r2SCAN run on YbOs₂Al₁₀ (space group Cmcm) finished: formation energy = -0.48 eV/atom
r²SCAN+U run on Cu₂FeO₂(BO₃) ludwigite finished: formation energy = -1.57 eV/atom
r2SCAN run on Mg₂Pd₄Ag₃ (space group C2/m) finished: formation energy = -0.36 eV/atom
r2SCAN run on gadolinium trichloride (space group P6₃/m) finished: formation energy = -2.60 eV/atom [expt.: formation enthalpy -1008 kJ/mol (298 K)]
r2SCAN run on LaAgSi (space group P6₃/mmc) finished: formation energy = -0.62 eV/atom
r2SCAN run on Mg14HfSb (space group Amm2) finished: formation energy = -0.01 eV/atom
r2SCAN run on Sc11Ag4Zn9 (space group Cmmm) finished: formation energy = -0.32 eV/atom
r2SCAN run on K5Pu3O12 (space group P-62m) finished: formation energy = -2.46 eV/atom
r2SCAN run on Ba2Mn2P2N (space group C2/m) finished: formation energy = -1.03 eV/atom
r2SCAN run on LaPdPtIn (space group P6̄m2) finished: formation energy = -0.95 eV/atom
r²SCAN+rVV10 run on LiGeSbTe₃ (space group P3m1) finished: formation energy = -0.34 eV/atom
r2SCAN run on Y₄As₂PS (space group P2/m) finished: formation energy = -1.99 eV/atom